Simulation summary

1. tetragonal ScSbSe (I4/mmm), in the unit cell of ScAsSe: SOGGA11 (remark: doubtful: the k-mesh, or the interpolation on it, may be too coarse) electronic density of states near the Fermi level (within about 0.2 eV) 0.111 states/eV per atom
2. rhombohedral ScNbP2 (R3m): optPBE-vdW electronic density of states near the Fermi level (within about 0.2 eV) 0.090 states/eV per atom
3. tetragonal CaLiBi (I4/mmm): HSE electronic density of states near the Fermi level (within about 0.2 eV) 0.176 states/eV per atom
4. orthorhombic ZrMoNiSi3 (Amm2), in the unit cell of ZrHfNiSi3: WC electronic density of states near the Fermi level (within about 0.2 eV) 0.539 states/eV per atom
5. monoclinic MgAs2 (P21/m): DFT-LDA electronic density of states near the Fermi level (within about 0.2 eV) 0.314 states/eV per atom
6. LiTcCl6 (C2/m): BEEF-vdW electronic density of states near the Fermi level (within about 0.2 eV) 1.462 states/eV per atom
7. Y2Sc2Si2N (I4/mmm): GGA-PBEsol electronic density of states near the Fermi level (within about 0.2 eV) 0.784 states/eV per atom, Hill shear modulus 68.33 GPa, E_VRH 168.0 GPa, stiffness matrix element C11 223.2 GPa, stiffness matrix element C12 55.47 GPa, stiffness matrix element C13 44.40 GPa
8. monoclinic CuAl (Pm): HSE electronic density of states near the Fermi level (within about 0.2 eV) 0.203 states/eV per atom
9. rhombohedral CuSc2O (R3m), ε_biax = +1.5% in the (0001) plane: GGA-PBEsol electronic density of states near the Fermi level (within about 0.2 eV) 0.761 states/eV per atom, average band velocity magnitude at E_F 2.349 10⁵ m/s, strain energy per atom 3.630 meV/atom, average in-plane normal stress (+ tensile, − compressive) 2.728 GPa
10. hexagonal Ta2HfB6 (P6/mmm), in the unit cell of Ta2NbB6: LDA (VWN) electronic density of states near the Fermi level (within about 0.2 eV) 0.245 states/eV per atom
11. orthorhombic TiNi5 (Cmmm): LDA (VWN) electronic density of states near the Fermi level (within about 0.2 eV) 1.041 states/eV per atom
12. cubic HgGa7 (Fm-3m): HSE12 (remark: doubtful: the k-mesh, or the interpolation on it, may be too coarse) electronic density of states near the Fermi level (within about 0.2 eV) 0.262 states/eV per atom
13. tetragonal SrZn2Al2 (P4/mmm): r²SCAN electronic density of states near the Fermi level (within about 0.2 eV) 0.281 states/eV per atom, unscreened plasma energy averaged over polarisation directions 5.834 eV, Drude plasma frequency for light polarized in the basal plane 6.194 eV, ħω_p,c 5.039 eV, direction-averaged resistivity scaling figure of merit (ρ_0λ) 14.28 10⁻¹⁶ Ω m², ρ_0λ within the basal plane 12.71 10⁻¹⁶ Ω m²
14. orthorhombic TaTiSi (Fmmm): GGA-PBEsol electronic density of states near the Fermi level (within about 0.2 eV) 0.643 states/eV per atom, Hill shear modulus 123.6 GPa, E_VRH 304.1 GPa, unscreened plasma energy averaged over polarisation directions 3.728 eV, direction-averaged resistivity scaling figure of merit (ρ_0λ) 13.43 10⁻¹⁶ Ω m², Hill-averaged Poisson ratio 0.231
15. hexagonal SrPt3In2 (P6/mmm): rev-vdW-DF2 electronic density of states near the Fermi level (within about 0.2 eV) 0.299 states/eV per atom, Hill shear modulus 53.26 GPa, E_VRH 137.9 GPa, stiffness matrix element C11 167.9 GPa, stiffness matrix element C12 58.41 GPa, stiffness matrix element C13 84.72 GPa
16. SnGe3 (R3m), -0.5% biaxial strain in the (0001) plane: optB88-vdW electronic density of states near the Fermi level (within about 0.2 eV) 0.084 states/eV per atom, strain energy per atom 0.496 meV/atom, average in-plane normal stress (+ tensile, − compressive) -0.618 GPa
17. Zn3Si (Pmm2), on the lattice of Cu3Si: HSE electronic density of states near the Fermi level (within about 0.2 eV) 0.263 states/eV per atom, average band velocity magnitude at E_F 11.55 10⁵ m/s
18. tetragonal SrLiZn (P4/nmm): GGA-PBEsol electronic density of states near the Fermi level (within about 0.2 eV) 0.825 states/eV per atom, Hill shear modulus 9.13 GPa, E_VRH 24.20 GPa, stiffness matrix element C11 35.19 GPa, stiffness matrix element C12 17.09 GPa, stiffness matrix element C13 19.92 GPa
19. monoclinic PbSi3C6 (Cm), under an applied pressure of 10 GPa: r²SCAN electronic density of states near the Fermi level (within about 0.2 eV) 0.156 states/eV per atom
20. TiRuCN (R-3m): HSE electronic density of states near the Fermi level (within about 0.2 eV) 0.138 states/eV per atom
21. cubic La7In (Fm-3m), +1.5% strain applied along the [110] axis: AM05 electronic density of states near the Fermi level (within about 0.2 eV) 1.273 states/eV per atom, strain energy per atom 1.091 meV/atom, uniaxial stress (+ tensile, − compressive) 0.666 GPa
22. hexagonal TiTe2 (P63mc), ε_biax = +4.5% in the (0001) plane: LDA (VWN) electronic density of states near the Fermi level (within about 0.2 eV) 0.614 states/eV per atom
23. cubic VCu3 (Pm-3m): GGA-PBEsol electronic density of states near the Fermi level (within about 0.2 eV) 0.666 states/eV per atom, average band velocity magnitude at E_F 3.539 10⁵ m/s, spin polarization ratio near the Fermi energy -13.52 %, maximum local spin moment 2.084 μ_B
24. orthorhombic La2AlSi2 (Immm): GGA-PBEsol electronic density of states near the Fermi level (within about 0.2 eV) 0.767 states/eV per atom, Hill shear modulus 48.65 GPa, E_VRH 120.3 GPa, Hill-averaged Poisson ratio 0.237, v_L (polycrystal) 5.164 km s⁻¹, isotropic aggregate V_S 3.033 km s⁻¹
25. cubic Mn2FeSi (F-43m): OFR2 (remark: not the ground state; doubtful) electronic density of states near the Fermi level (within about 0.2 eV) 0.342 states/eV per atom, average band velocity magnitude at E_F 1.671 10⁵ m/s, spin polarization ratio near the Fermi energy 68.22 %, maximum local spin moment 2.280 μ_B
26. tetragonal YAuZnAl2 (I4mm): M11-L electronic density of states near the Fermi level (within about 0.2 eV) 0.357 states/eV per atom
27. cubic TiAgSn (F-43m): GGA-PBEsol (remark: not the ground state) electronic density of states near the Fermi level (within about 0.2 eV) 1.361 states/eV per atom, average band velocity magnitude at E_F 1.785 10⁵ m/s, spin polarization ratio near the Fermi energy 58.52 %, Hill shear modulus 27.55 GPa, E_VRH 75.68 GPa, stiffness matrix element C11 118.8 GPa
28. trigonal TlIrTe2 (P-3m1): r²SCAN electronic density of states near the Fermi level (within about 0.2 eV) 0.208 states/eV per atom, average band velocity magnitude at E_F 4.046 10⁵ m/s
29. orthorhombic TiW3 (Immm): GGA-PBEsol electronic density of states near the Fermi level (within about 0.2 eV) 0.730 states/eV per atom, average band velocity magnitude at E_F 4.547 10⁵ m/s, unscreened plasma energy averaged over polarisation directions 5.948 eV, direction-averaged resistivity scaling figure of merit (ρ_0λ) 8.497 10⁻¹⁶ Ω m²
30. ZrCuSn (P63mc), +1.5% biaxial strain in the (0001) plane: r²SCAN (remark: doubtful) electronic density of states near the Fermi level (within about 0.2 eV) 0.315 states/eV per atom
31. orthorhombic HfTaNb2C4 (Cmmm): r2SCAN+SOC electronic density of states near the Fermi level (within about 0.2 eV) 0.323 states/eV per atom
32. cubic ZrRuFeSn (F-43m), +1.6% strain applied along the [110] axis: DFT-LDA electronic density of states near the Fermi level (within about 0.2 eV) 0.173 states/eV per atom, average band velocity magnitude at E_F 2.147 10⁵ m/s, strain energy per atom 3.161 meV/atom, uniaxial stress (+ tensile, − compressive) 4.169 GPa